DFT results

Within r2SCAN on r2SCAN+rVV10 geometries, a surface Cu atom (bonded to 9 Cu, and to C of the adsorbate; 0.1 Å above the adsorbate-free surface's top heavy atom; one of 3 alike) beside intact adsorbed CH2 on clean Cu(111) (adsorbed at a surface density of 1.14 × 10¹⁴ per cm²) is found to have a Cu Bader charge (ground state) of 0.14 e, a final-state Bader charge of Cu, including the core-hole charge of 0.63 e and a difference between the highest and lowest initial-state Cu 2p3/2 shifts of like atoms of 0.28 eV.
The Cl(O) defect in cuprite red copper oxide (charge +1, atom: Cu with 1 O at 1.83 Å and 1 Cl at 2.13 Å, 2.1 Å from the defect) was studied in DFT-r2SCAN, where its net Bader charge on Cu in the ground state equals 0.50 e and its defect-induced change in the Bader charge on copper equals -0.05 e.